At the DFT-PBEsol level, the (100) facet of ZrPtGe2 [No. 31] (8.1 Å film) shows a work function φ of 4.20 eV.
According to DFT-PBE, a neutral Al vacancy (site 3 of 3) in LiAl5O8 [Pmna] (28-atom cell) has a calculated widest gap in the density of states around EF of 4.308 eV and a calculated HOMO-LUMO gap of 0.000 eV.
According to SevenNet-l3i5 (machine-learned potential), a neutral O interstitial defect in GeSb2Se4 [No. 160] (28-atom cell, from the pure elements) (remark: doubtful: it includes the strain energy of another functional's geometry) has a formation energy of -0.47 eV.
According to RPBE, the (110) facet of ordered Ge0.5Si0.5O2 [No. 109] (6.5 Å film) has a surface energy γ of 0.63 J/m2.
At the DFT-PBEsol level, Pb substituting for Sb (5-fold site) in ThSb2 [No. 67] (under +1.5% of biaxial strain in the (110) plane, 1 in 16) shows a N(E) within ~0.4 eV of EF of 0.517 states/eV per atom.
According to DFT-PBEsol, a neutral K vacancy in KSb2 [No. 227] (24-atom cell, K-rich) (remark: doubtful: the k-mesh, or the interpolation on it, may be too coarse) has a formation energy of 1.97 eV.
At the DFT-PBEsol level, a slab cut parallel to the (001) plane of FeMoSi2 (about 9 Å thick (on the ordered crystal's own axes), with Cr for the outermost Mo) shows an average nearest-neighbor distance ⟨dNN⟩ of 2.349 angstrom, a vertical distance between the top and bottom atoms of 7.713 angstrom and a nearest-neighbor distance between a substituted site and the rest of the film of 2.412 angstrom.
According to DFT-PBE, the (010) surface of ScTaO4 [C2/c] (16.2 Å film) has a surface energy γ of 0.93 J/m2.
According to DFT-HSE06, a two-dimensional (2D) nanosheet of ordered InTe0.5Se0.25S0.25 [No. 8] (1 layer) (remark: doubtful) has a valence band maximum below the vacuum level of 5.61 eV.
According to PET-OMat-S+D3(BJ) (machine-learned potential), ordered Sn0.5Ge0.5S2 [No. 10] has a V/N of 21.4 A^3/atom.
At the DFT-PBE level, cubic AlAs shows a static dielectric constant κ of 11.6. Measurements on it find a static permittivity of 10.1 (zincblende, 300 K).
According to PET-OMat-S (machine-learned potential), PdCo2S4 [No. 227] has a V/N of 15.7 A^3/atom.
According to DFT-PBEsol, a neutral La vacancy in hexagonal La2O3 [P-3m1] (30-atom cell) has a mean radial displacement of the defect's first coordination shell (positive outward) of 0.330 angstrom and a maximum displacement of a host atom from its unrelaxed position of 0.895 angstrom.
At the DFT-PBE level, InAl2N3 [No. 36] shows a reciprocal of the direction-averaged inverse hole effective mass of 0.574 mₑ.
At the DFT-PBE level, Cd substituting for Zn (site 3 of 3) in MgHg2Zn3S6 [No. 8] (1 in 6) shows a lattice constant a of 20.95 angstrom, a b of 4.022 angstrom, a cell parameter along the c axis of 6.605 angstrom, a ⟨dNN⟩ (dopant site, 4-fold coordination) of 2.532 angstrom and a per-atom volume change ΔV/V0 of 2.192 %.
At the DFT-PBEsol level, the (100) surface of Nb2C [Pnma] (10.9 Å film) shows a work function φ of 3.37 eV.